First-principles data

* diamond cubic Si (Fd-3m), substitutional Cd, charge +1, spin 3/2, about Td symmetry, nucleus: Si with 4 Si at 2.35 to 2.36 Å, 5.97 Å from the atom with the most spin, mean of 12 alike: PBEsol on HSE06 geometries Voronoi spin population of the atom 0.034 electrons